Calculated properties

compound	symmetry	system	functional	result
AgCrSe$_{4}$Zr	P2/m	-	r2SCAN	highest spin moment of any atom 3.135 Bohr magnetons
Au$_{2}$BrCl	I4$_{1}$md	-	PBE+D3(BJ)	static dielectric constant ε$_{0}$ 6.0
Ge$_{2}$O$_{6}$Zr	Immm	-	PBEsol	softest optical mode frequency at q = 0 (negative if unstable) -373.7 cm⁻¹
trigonal ordered In0.5Ga0.25Al0.25N	P3m1	P3m1 order with 10% unlike pairs	MACE-MPA-0+D3(BJ) (machine-learned potential)	cell volume per atom 13.2 Å^3/atom